Computed values

According to r2SCAN meta-GGA, Ag$_5$Al (space group C2/m, no. 12) has an elastic shear modulus of 26.8 GPa, a Young modulus of 74.3 GPa, a Poisson's ratio of 0.38, a ρ of 9.28 g/cm3, a bulk modulus of 108 GPa and a universal anisotropy of 3.2.
At the r2SCAN meta-GGA level, La$_2$Pd$_5$Pt (space group Pbam, no. 55) shows a Pt 5d orbital occupancy per atom of 9.0 and a band center ε_5d − E$_F$ of occupied Pt states of -2.74 eV.
At the r2SCAN+U level, Cu$_3$Fe$_2$(SeO$_3$)$_6$ (space group P2$_1$/c, no. 14) shows an electron density-of-states effective mass of 20 m_0, a N$_C$ (300 K) of 2.3e+21 cm^-3, a separation between the lowest conduction band and the next one of the same spin of 0.00 eV, a hole mass of 33 m_0, a density-of-states mass m$_d$* for holes of 10 m_0 and an effective density of states in the valence band at 300 K of 7.9e+20 cm^-3.
At the r2SCAN meta-GGA level, CsGaH$_2$ (space group Pnma, no. 62) shows a nearest-neighbour bond length d(Ga–H) of 1.65 Å and a nearest-neighbour bond length d(Cs–H) of 3.15 Å.
According to r2SCAN meta-GGA, AgAl (space group P-6m2, no. 187) has an interband ε$_2$ at 3 eV of 12 and an interband ε$_2$ at 5 eV of 3.6.
At the r2SCAN meta-GGA level, Ni$_2$RuPt$_3$ (space group Cmmm, no. 65) shows an average Bader volume of Ni of 10.1 Å^3, an average Bader volume of Ru of 13.0 Å^3 and an average Bader volume of Pt of 16.1 Å^3.
At the r2SCAN+U level, Mn$_7$Fe(PO$_4$)$_{12}$ (space group P1, no. 1) shows a nearest-neighbour bond length d(P–O) of 1.51 Å, a nearest-neighbour bond length d(Mn–O) of 1.85 Å and a nearest-neighbour bond length d(Fe–O) of 1.91 Å.
According to r2SCAN+rVV10, C$_{14}$H$_{20}$ClIrN$_2$S (space group P-1, no. 2) has an average net Bader charge per N atom of -1.31 e, an average net Bader charge per H atom of 0.05 e, an average net Bader charge per Ir atom of 0.54 e, an average net Bader charge per C atom of 0.12 e, an average net Bader charge per S atom of -0.07 e and an average net Bader charge per Cl atom of -0.61 e.
According to r2SCAN+rVV10, Pb2IBrF2 (space group P4mm) has a magnitude of e²qQ/h at the Br site of 83.9 MHz, a max. NQR freq. (Br) of 41.9 MHz, a zz component of the F electric-field-gradient tensor in its principal axis system of -0.49 ×10²¹ V/m² and a fluorine electric field gradient (EFG) asymmetry parameter of 0.02.
According to r2SCAN meta-GGA, Nb$_2$V$_3$Mo$_2$ (space group R-3m, no. 166) has a formation energy from the elements of -0.04 eV atom⁻¹.
According to r2SCAN meta-GGA, SmCo2B2 (space group I4/mmm) has a formation energy from the elements of -0.49 eV atom⁻¹.
At the r2SCAN meta-GGA level, YNi$_2$Zn$_9$ (space group I4$_1$/amd, no. 141) shows a formation energy from the elements of -0.29 eV atom⁻¹.
At the r2SCAN meta-GGA level, Hf$_2$AlSi (space group Amm2, no. 38) shows a Drude plasma frequency of 4.30 eV, a Fermi velocity v$_F$ (rms) of 5.25 ×10⁵ m/s, a λ × ρ$_0$ of 14.6 ×10⁻¹⁶ Ω m², a lowest plasma frequency ω$_p$ of 3.73 eV, a Drude plasma energy (maximum over directions) of 4.95 eV and a resistivity–mean free path product along the best axis of 11.3 ×10⁻¹⁶ Ω m².
At the r2SCAN+rVV10 level, RbSrCdBr$_5$ (space group C2/c, no. 15) shows an average volume per atom of 37.9 Å3/atom.
At the r2SCAN shifted to the HSE06 gap+SOC level, Sr$_2$BiSbS$_5$ (space group Cmc2$_1$, no. 36) shows a static refractive index n(0) of 3.19, a clamped-ion dielectric permittivity ε(∞) of 10.2, a real part of the complex refractive index at 589 nm of 3.41, a birefringence in the long-wavelength limit of 0.309, a birefringence at 589 nm of 0.589 and a direct-transition absorption onset at α = 1 × 10⁴ cm⁻¹ of 1.08 eV.
At the r2SCAN meta-GGA level, Ni21B6Sb2 (space group Fm-3m) shows a C$_{11}$ of 325 GPa, a C$_{12}$ of 187 GPa and a C$_{44}$ of 86.4 GPa.